{"formula": "PdZnF6", "sg": "R-3", "case": "(11-20) surface, 12.5 Å film", "xc": "DFT (LDA)", "remark": "doubtful: it includes the strain energy of another functional's geometry", "surface energy per unit area [J/m^2]": 0.85}
{"formula": "B3N6NaSr4", "sg": "Im-3m", "case": "neutral native strontium interstitial (Sr_i), 28-atom supercell, referenced to the pure elements", "xc": "DFT (r2SCAN)", "remark": "doubtful", "energy of formation [eV]": 5.91}
{"formula": "Al2V2O7", "sg": "C2/c", "case": "neutral O vacancy (site 2 of 4), 44-atom cell", "xc": "DFT (r2SCAN)", "total magnetic moment per cell [μ_B]": 10, "maximum local spin moment [μ_B]": 1.805}
{"formula": "C5Mo6", "sg": "C2/m", "xc": "DFT (r2SCAN)", "lattice parameter a [Å]": 5.358, "lattice constant b [Å]": 9.357, "cell parameter along the c axis [Å]": 5.305, "mass density [g/cm³]": 8.439, "mean distance to the closest neighbouring atom [Å]": 2.064, "lattice angle β of the conventional cell [degrees]": 109.8}
{"formula": "O4WZr", "sg": "I4_1/amd", "case": "(110)-oriented surface, 3.5 Å thick layer", "xc": "MS0", "work function φ [eV]": 3.28}
{"formula": "CdHg2S3", "sg": "Cmc2_1", "case": "copper incorporated on the mercury sublattice (Cu_Hg), on 1 of 12 sublattice sites", "xc": "DFT (LDA)", "calculated occupied-unoccupied gap [eV]": 0.000}
{"formula": "Au7CuPd2Sn6", "sg": "Pm", "case": "silver incorporated on the gold sublattice (Ag_Au) (site 6 of 7), on 1 of 14 sublattice sites", "xc": "DFT (r2SCAN)", "lattice parameter a [Å]": 8.023, "lattice constant b [Å]": 4.265, "cell parameter along the c axis [Å]": 9.523, "average of the 12 shortest interatomic distances from the doping site [Å]": 2.948}
{"formula": "C2HfTa", "sg": "R-3m", "xc": "DFT (LDA)", "electronic density of states near the Fermi level (within about 0.4 eV) [states/eV per atom]": 0.275}
{"formula": "HfRhSi", "case": "(100) film, about 13 Å thick, with Ti for the outermost Hf", "xc": "HISS", "calculated electronic band gap [eV]": 0.00}
{"formula": "AuCaGa2Pd", "sg": "P4/nmm", "case": "(100)-oriented surface, 8.4 Å thick layer", "xc": "hybrid DFT (HSE06)", "work function φ [eV]": 3.82}
{"formula": "Ba2CuIr", "sg": "R3m", "case": "gold incorporated on the copper sublattice (Au_Cu), on 1 of 7 sublattice sites", "xc": "DFT (r2SCAN)", "ΔE_sub [eV]": -0.70}
{"formula": "Cu2MoO5", "sg": "C2/m", "xc": "HSEsol", "calculated occupied-unoccupied gap [eV]": 2.697, "maximum local spin moment [μ_B]": 0.755}
{"formula": "TaMoO4", "sg": "I41md", "case": "(100) surface, 3.4 Å film", "xc": "mBEEF", "remark": "doubtful: it includes the strain energy of another functional's geometry", "surface energy per unit area [J/m^2]": 1.36}
{"formula": "V2Al3", "sg": "C2/m", "case": "neutral Al vacancy (12-fold site), 30-atom cell", "xc": "MS-B86bl", "electronic density of states near the Fermi level (within about 0.4 eV) [states/eV per atom]": 0.590}
{"formula": "SnZr2", "case": "thin (100)-oriented layer, thickness of about 8 Å, with substitution of the outermost Sn by Al", "xc": "DFT (r2SCAN)", "electronic density of states near the Fermi level (within about 0.2 eV) [states/eV per atom]": 1.262}
{"formula": "Ag5Al3", "sg": "C2/m", "case": "(100)-oriented surface, 9.2 Å thick layer", "xc": "r2SCAN+SOC", "work function φ [eV]": 4.27}
{"formula": "Bi2S2Te", "sg": "R-3m", "case": "sheet, 2 layers", "xc": "HISS+SOC", "ionization potential (IP) [eV]": 6.47}
{"formula": "Al5Ga3Ge4O20", "sg": "P1", "xc": "hybrid DFT (HSE06)", "median photon energy of the optical transitions [eV]": 13.30}
{"formula": "SnZrBr6", "sg": "C2/m", "xc": "HSE06+D3", "lattice parameter a [Å]": 6.988, "lattice constant b [Å]": 11.97, "cell parameter along the c axis [Å]": 6.918, "mass density [g/cm³]": 4.137, "mean distance to the closest neighbouring atom [Å]": 2.664, "lattice angle β of the conventional cell [degrees]": 106.9}
{"formula": "CaCu6O8", "sg": "Fm-3m", "xc": "DFT (r2SCAN)", "lattice parameter a [Å]": 9.149}
{"formula": "CsCu3S2", "sg": "P-3m1", "case": "selenium incorporated on the sulfur sublattice (Se_S), on 1 of 12 sublattice sites", "xc": "r2SCAN0", "calculated maximum bandgap in the neighbourhood of the Fermi energy [eV]": 3.560, "calculated occupied-unoccupied gap [eV]": 3.560}
{"formula": "Ba2O5W", "sg": "Pnma", "case": "titanium incorporated on the tungsten sublattice (Ti_W), on 1 of 4 sublattice sites", "xc": "DFT (r2SCAN)", "remark": "doubtful", "ΔE_sub [eV]": 1.98}
{"formula": "Mo13Nb3", "sg": "Amm2", "case": "manganese incorporated on the molybdenum sublattice (Mn_Mo) (site 6 of 7), on 1 of 26 sublattice sites", "xc": "OFR2", "electronic density of states near the Fermi level (within about 0.4 eV) [states/eV per atom]": 0.594}
{"formula": "TiNbWAl", "sg": "F-43m", "case": "(110) surface, 4.5 Å film", "xc": "DFT (r2SCAN)", "surface energy per unit area [J/m^2]": 2.31}
{"formula": "Cs2GeCl5Br", "sg": "I4mm", "xc": "hybrid DFT (HSE06)", "lattice parameter a [Å]": 7.537, "cell parameter along the c axis [Å]": 10.48, "mass density [g/cm³]": 3.323, "mean distance to the closest neighbouring atom [Å]": 2.646, "minimum interatomic distance [Å]": 2.297}
{"formula": "H6HfK2", "sg": "P-62m", "case": "(10-10)-oriented surface, 5.4 Å thick layer", "xc": "WC", "conduction band minimum below the vacuum level [eV]": 0.76}
{"formula": "AsBiCa2", "sg": "P4/mmm", "xc": "hybrid DFT (HSE06)", "remark": "doubtful", "electronic density of states near the Fermi level (within about 0.2 eV) [states/eV per atom]": 0.324, "average electron speed at the Fermi level [10⁵ m/s]": 10.29}
{"formula": "Au2ScZn", "sg": "Fm-3m", "xc": "r2SCAN+D3(BJ)-ATM", "electronic density of states near the Fermi level (within about 0.2 eV) [states/eV per atom]": 0.460, "average electron speed at the Fermi level [10⁵ m/s]": 7.765}
{"formula": "Ga5MoSc2", "sg": "I4mm", "case": "(100)-oriented surface, 9.2 Å thick layer", "xc": "DFT (r2SCAN)", "surface energy per unit area [J/m^2]": 1.36}
{"formula": "ordered Sb2Se1.5Te1.5", "sg": "Cm", "case": "iodine incorporated on the tellurium sublattice (I_Te) (site 2 of 3), on 1 of 9 sublattice sites", "xc": "HSE06+D3(BJ)", "remark": "doubtful: it includes the strain energy of another functional's geometry", "ΔE_sub [eV]": 0.12}
{"formula": "Cd4CsP3", "sg": "P4/mmm", "case": "tin incorporated on the phosphorus sublattice (Sn_P) (4-fold site), on 1 of 12 sublattice sites", "xc": "DFT (PBEsol)", "remark": "doubtful", "total magnetic moment per cell [μ_B]": 0.333, "maximum local spin moment [μ_B]": 0.063}
{"formula": "Al4GaInP2Sb4", "sg": "Cm", "xc": "DSH", "calculated electronic band gap [eV]": 1.43}